First-principles data

## amorphous In-Ga oxide (In:Ga = 2:1), In atom (bonded to 6 O; 3.97 Å from the defect) at interstitial H (charge +1; as a hydroxyl; nearest metals In at 2.6 Å, In at 2.8 Å, In at 2.8 Å, Ga at 3.3 Å and In at 3.6 Å)
HSE06 on r2SCAN geometries results
remark: such values missed their lab check, which had only other elements; a learned potential made the glass
¹¹⁵In NQCC (C_Q): -373 MHz

## non-crystalline In-Zn oxide of metal composition In:Zn = 1:2, In atom (bonded to 6 O at 2.07 to 2.47 Å), defect-free, quenched sample 3
LAK on r2SCAN geometries results
remark: such values missed their lab check, which had only other elements; a learned potential made the glass
¹¹⁵In NQCC (C_Q): 342 MHz

## amorphous In-Zn oxide (In:Zn = 2:1), In atom (bonded to 5 O; 2.58 Å from the defect) at two interstitial H from a split H2 (charge 0; as one H on metal and a hydroxyl; the metals nearest to either H are Zn at 1.6 Å, Zn at 1.7 Å, In at 2.6 Å, Zn at 2.6 Å and In at 2.6 Å)
r2SCAN results
remark: such values missed their lab check, which had only other elements; a learned potential made the glass
¹¹⁵In NQCC (C_Q): -370 MHz
asymmetry parameter η of the electric field gradient tensor: 0.74

## amorphous In-Ga-Zn oxide (In:Ga:Zn = 2:3:1), In atom (bonded to 5 O; 2.86 Å from the defect) at an O vacancy holding one H (charge +1; as H on metal; the missing O was bonded to 2 In, 1 Ga and 1 Zn; nearest metals Ga at 2.1 Å, In at 2.2 Å, Zn at 2.3 Å, In at 2.9 Å and Ga at 3.5 Å)
r2SCAN results
remark: such values missed their lab check, which had only other elements; a learned potential made the glass
¹¹⁵In NQCC (C_Q): 193 MHz
asymmetry parameter η of the electric field gradient tensor: 0.49

## amorphous In-Ga-Zn oxide (In:Ga:Zn = 3:1:1), In atom (bonded to 6 O; 2.81 Å from the defect) at interstitial H (charge -1; as a hydroxyl; nearest metals In at 2.3 Å, Zn at 2.3 Å, Zn at 2.6 Å, In at 2.7 Å and In at 2.8 Å)
r2SCAN results
remark: such values missed their lab check, which had only other elements; a learned potential made the glass; it may ionize in a larger cell; metals trap two of the electrons, and in HSE06 such forms are almost never as stable as charge +1
¹¹⁵In NQCC (C_Q): 166 MHz
asymmetry parameter η of the electric field gradient tensor: 0.82

## non-crystalline In-Ga oxide of metal composition In:Ga = 3:1, In atom (with a share of the trapped electrons; neighbours O at 2.11, 2.15, 2.15 and 2.21 Å; nearest metal In at 2.86 Å; 3.98 Å from the defect) at interstitial H (charge -1; as a hydroxyl; nearest metals In at 2.5 Å, In at 2.6 Å, In at 2.8 Å, In at 3.0 Å and In at 3.3 Å)
r2SCAN results
remark: such values missed their lab check, which had only other elements; a learned potential made the glass; it may ionize in a larger cell; metals trap two of the electrons, and in HSE06 such forms are almost never as stable as charge +1
¹¹⁵In NQCC (C_Q): 238 MHz
asymmetry parameter η of the electric field gradient tensor: 0.58

## amorphous In-Ga-Zn oxide (In:Ga:Zn = 2:1:3), In atom (bonded to 6 O; 3.74 Å from the defect) at interstitial H (charge -1; as a hydroxyl; nearest metals Ga at 2.3 Å, In at 2.7 Å, Zn at 2.7 Å, In at 2.9 Å and In at 3.0 Å)
HSE06 on r2SCAN geometries results
remark: such values missed their lab check, which had only other elements; a learned potential made the glass; the structure isn't a minimum in HSE06; it may ionize in a larger cell; metals trap two of the electrons, and in HSE06 such forms are almost never as stable as charge +1
¹¹⁵In NQCC (C_Q): 223 MHz

## amorphous oxide with a metal composition of In:Ga:Zn = 2:1:2, In atom (bonded to 4 O; 3.35 Å from the defect) at interstitial H (charge -1; as a hydroxyl; nearest metals Zn at 2.5 Å, In at 2.7 Å, In at 2.8 Å, In at 3.0 Å and Zn at 3.1 Å)
r2SCAN results
remark: such values missed their lab check, which had only other elements; a learned potential made the glass; metals trap two of the electrons, and in HSE06 such forms are almost never as stable as charge +1; includes a lasting rearrangement of the glass
¹¹⁵In NQCC (C_Q): 196 MHz
asymmetry parameter η of the electric field gradient tensor: 0.41

## non-crystalline In-Ga oxide of metal composition In:Ga = 1:1, In atom (bonded to 5 O; 3.64 Å from the defect) at an O vacancy with one H 2.4 Å away (charge -1; as H on metal; the missing O was bonded to 1 In and 2 Ga; the metals nearest to the vacant site are Ga at 1.3 Å, In at 1.9 Å, Ga at 2.2 Å, Ga at 3.6 Å and In at 3.6 Å)
r2SCAN results
remark: such values missed their lab check, which had only other elements; a learned potential made the glass; metals trap two of the electrons, and in HSE06 such forms are almost never as stable as charge +1
¹¹⁵In NQCC (C_Q): -226 MHz
asymmetry parameter η of the electric field gradient tensor: 0.77

## amorphous In-Ga-Zn oxide (In:Ga:Zn = 10:1:1), In atom (bonded to 5 O at 2.03 to 2.32 Å), defect-free, quenched sample 5
r2SCAN with semicore states results
remark: such values missed their lab check, which had only other elements; a learned potential made the glass
¹¹⁵In NQCC (C_Q): 336 MHz

## amorphous oxide with a metal composition of In:Ga:Zn = 3:2:1, In atom (neighbours O at 2.10, 2.10, 2.15, 2.17 and 2.43 Å; H at 1.87 Å; nearest metal In at 3.12 Å; 1.87 Å from the defect) at an O vacancy holding one H (charge -1; as H on metal; the missing O was bonded to 3 In; nearest metals In at 1.9 Å, In at 2.0 Å, In at 2.4 Å, In at 3.0 Å and Ga at 3.5 Å)
HSE06 on r2SCAN geometries results
remark: such values missed their lab check, which had only other elements; a learned potential made the glass; metals trap two of the electrons, and in HSE06 such forms are almost never as stable as charge +1
¹¹⁵In NQCC (C_Q): -156 MHz
asymmetry parameter η of the electric field gradient tensor: 0.74

## non-crystalline In-Zn oxide of metal composition In:Zn = 5:1, In atom (bonded to 5 O at 2.06 to 2.23 Å), defect-free, quenched sample 3
r2SCAN with semicore states results
remark: such values missed their lab check, which had only other elements; a learned potential made the glass
¹¹⁵In NQCC (C_Q): 315 MHz

## amorphous In-Ga-Zn oxide (In:Ga:Zn = 4:1:1), In atom (bonded to 5 O at 2.08 to 2.27 Å), defect-free, quenched sample 5
LAK on r2SCAN geometries results
remark: such values missed their lab check, which had only other elements; a learned potential made the glass
¹¹⁵In NQCC (C_Q): -234 MHz

## am-In2O3, In atom (bonded to 6 O at 2.06 to 2.25 Å), defect-free, quenched sample 6
r2SCAN with semicore states results
remark: such values missed their lab check, which had only other elements; a learned potential made the glass
¹¹⁵In NQCC (C_Q): -126 MHz